First-principles data

| Crystal | System | Functional | Remark | ⁶⁷Zn quadrupole coupling constant (C_Q) [MHz] |
|---|---|---|---|---|
| amorphous InGaZnO4 | Zn atom (bonded to 4 O; to 5 O without the defect; 3.72 Å from the defect) at an O vacancy (charge +2; the missing O was bonded to 2 In, 1 Ga and 1 Zn; nearest metals Ga at 2.1 Å, In at 2.4 Å, Zn at 2.6 Å, In at 2.8 Å and Zn at 3.2 Å) | LAK on r²SCAN geometries | such values missed their lab check; a learned potential made the glass; includes a lasting rearrangement of the glass | 25.1 |